Calculated properties

r2SCAN+rVV10 predicts that the reaction MoCl5 → MoCl4* + Cl* on amorphous SiO₂ with 4.1 OH/nm² (surface cell area 1.45 nm²) (remark: this method missed its lab check on barriers; one patch of a glass that a learned potential made; the slab has a lower form) has an activation barrier relative to the adsorbed state of 3.03 eV and a ΔE_TS (vs. separated reactants) of 1.95 eV. rev-vdW-DF2//r2SCAN+rVV10 gives the etch step (*Si)CF3 + HF(g) → *SiF + CHF3(g) (HF breaking the last C-Si back bond; once the site has reacted with 2 F2; C in place of the reacting Si atom) on F-terminated Si(100)-(2×1) (one F per dimer atom) (cell area 1.18 nm²) (remark: r2SCAN+rVV10 missed its lab check on barriers) an E_a (from the adsorbed state) of 1.76 eV, a transition state energy E_TS referenced to the free reactants of 1.47 eV and a ΔE_overall (maximum of later-state minus earlier-state energy, incl. desorption) of 1.76 eV. rev-vdW-DF2//r2SCAN+rVV10 predicts that the reaction AsH3(g) → AsH2* + H* (dissociative adsorption) at the two atoms of one dimer (bare Si and bare Si) on clean Si(001)-2×1, with one Ge atom in the nearest like top site that isn't bonded to the site (2.36 nm² cell) (remark: r2SCAN+rVV10 missed its lab check on barriers) has an E_a from the adsorbed state of 0.55 eV, a relative energy of the transition state (zero = separated reactants) of -0.27 eV and a reverse barrier of 1.99 eV. ωB97M-V//r2SCAN+rVV10 gives the reaction F* + aniline → NHPh* + HF on amorphous Si₃N₄ slab terminated by F (4.3 per nm²) and NH (4.3 per nm²) (surface cell area 1.16 nm²) (remark: r2SCAN+rVV10 missed its lab check on barriers; its edge-sharing tetrahedra may be unusually reactive; one patch of a glass that a learned potential made; the slab has a lower form) an activation barrier relative to the adsorbed state of 1.54 eV and a ΔE_TS (vs. separated reactants) of 0.57 eV. HSE06-D3(BJ)//r2SCAN+rVV10 predicts that the reaction O-H* + HfI4 → O-HfI3* + HI (first ligand exchange) on hydroxyl-terminated α-Al₂O₃(0001), 15.3 bridging OH per nm² (1.37 nm² supercell) (remark: r2SCAN+rVV10 missed its lab check on barriers; a lower path may exist; a more strongly bound state lies off this path) has an E_a from the adsorbed state of 1.27 eV. HSE06-D3(BJ)//r2SCAN+rVV10 with a ωB97M-V cluster correction gives the reaction Cl* + H* → HCl(g) (recombinative desorption) at the two atoms of one dimer (Ge-Cl and Ge-H) on otherwise H-covered 2×1 Ge(001) under an in-plane strain of −1.5% (2.48 nm² supercell) (remark: r2SCAN+rVV10 missed its lab check on barriers) an activation barrier of 1.93 eV, a barrier for the back reaction of the adsorbed products of 0.08 eV and a ΔE‡_overall, largest rise from any state to a subsequent one, desorption step included of 2.15 eV.